Computed values

Within rev-vdW-DF2, the reaction HCOOH* → COOH* + H* on Mo(110) precovered with 1.7 PhEt per nm² (1.75 nm² cell, PhEt: ethylbenzene) (remark: the barrier may be too high, as the path starts above the reactants' lowest state; the search may have missed a lower arrangement of the layer) is found to have a C-H separation at the saddle point for the dissociating bond of 1.43 angstrom, a TS imaginary mode frequency with a frozen slab (absolute value) of 549 cm⁻¹, a q$_{Bader}$(ads) at the TS of -0.98 e and a ZPE(TS) − ZPE(reactant state) of -0.12 eV.
Within optB88-vdW//rev-vdW-DF2, Ta$_{5}$B$_{6}$ [Cmmm] (remark: not checked against measurements) is found to have a heat of formation at 298 K from harmonic phonons of -0.746 eV/atom.
an N vacancy close to the Si$_{3}$N$_{4}$/Al$_{0.25}$Ga$_{0.75}$N interface for the two polar orientations of Al$_{0.25}$Ga$_{0.75}$N (a-Si$_{3}$N$_{4}$/Al$_{0.25}$Ga$_{0.75}$N(000$\bar{1}$) N-face, interface 2, 1.8 Å into the a-Si$_{3}$N$_{4}$, site bonded to 3 Si) was studied in DFT-r2SCAN (remark: one site in one model; shallow levels aren't counted), where its thermodynamically stable charge state for E$_{F}$ at the Al$_{0.25}$Ga$_{0.75}$N valence band maximum equals 3 e and its lowest-energy charge state with the Fermi level at the Al$_{0.25}$Ga$_{0.75}$N CBM equals -1 e.
A substitutional zinc dopant in cubic diamond (C) (chemical potentials referenced to the elemental phases) was studied in r2SCAN with HSE06 band edges (remark: not converged with the cell's size; not checked against measurements), where its defect formation energy at mid-gap equals 9.32 eV and its favoured charge state with the Fermi energy at the middle of the band gap equals -1 e.
Within ωB97M-V/SMD//B3LYP-D4, the aqueous etch step in which HF plus H$_{3}$O⁺ breaks the Si-O bond of Si(OH)F$_{2}$-OH (1 M pre-complexed etchant, +3 explicit H2O, associative route) (remark: this method missed its lab check) is found to have a ΔE$_{elec}$ of the product complex vs. separated reactants of -66.9 kJ/mol.
An O atom (bonded to 1 Ga and 2 Zn; 2.78 Å from the defect) at interstitial H (charge -1; as H on metal; nearest metals Ga at 1.6 Å, Zn at 2.0 Å, Zn at 2.8 Å, Zn at 2.9 Å and Zn at 3.1 Å) in non-crystalline Ga-Zn oxide of metal composition Ga:Zn = 1:5 was studied in HSE06 on r2SCAN geometries (remark: such values missed their lab check; a learned potential made the glass; usually not the lowest form at this charge; includes a lasting rearrangement of the glass; the sign means little, as η is near 1), where its C_Q(¹⁷O) equals -3.79 MHz.
Within r2SCAN+rVV10, SiCl4 adsorbed on Si(100)-(2×1), with one OH and one H on each dimer, and every OH on the same side of the row (coverage 0.85 per nm², intact) is found to have an adsorbate charge state from Bader charge analysis (net charge, electron gain negative) of 0.00 e and a VL shift upon adsorption of -0.02 eV.
an isolated system of one neutral tungsten atom and one neutral mercury atom (lowest state found, referenced to the free atoms) was studied in scalar-relativistic MP2 (remark: not checked against measurements), where its E$_{int}$ at R = 0.9 Å equals 532.2 eV, its E$_{int}$ at R = 1 Å equals 327.0 eV and its E$_{int}$ at R = 1.1 Å equals 205.8 eV.